First-principles data

Compound, Symmetry, Functional, E_form [eV/atom]
ErCuO3, Pbcm, r2SCAN meta-GGA, -2.34
ScHfRhPt, F4̄3m, r2SCAN meta-GGA, -1.06
PdCu3Zn, C2/m, r2SCAN meta-GGA, -0.14
LiYHfS₄, Imma, r2SCAN meta-GGA, -1.99
ScMg2Sn2, Cmcm, r2SCAN meta-GGA, -0.32
Pt9Cu2Au, P4/mmm, r2SCAN meta-GGA, -0.07
PtZn2, Cmcm, r2SCAN meta-GGA, -0.50
Ru₂WGa, Fm3̄m, r2SCAN meta-GGA, -0.15
CsNa2VSe4, I-42m, r2SCAN+rVV10, -1.13
Nb₃V₃Rh₂, R32, r2SCAN meta-GGA, -0.30
Ni₈ZnSi₂, Immm, r2SCAN meta-GGA, -0.32
Zr₄Nb₂Ga₃N₃, C2/c, r2SCAN meta-GGA, -1.13
BaAg₈S₅, P2₁/m, r2SCAN meta-GGA, -0.47
PbPo, Fm3̄m, r2SCAN+rVV10, -0.33
Fe₃NiPd₁₂, P4/mmm, r2SCAN meta-GGA, -0.11
ordered K₁.₅Na₀.₅Te, Ibam, r2SCAN+rVV10, -1.17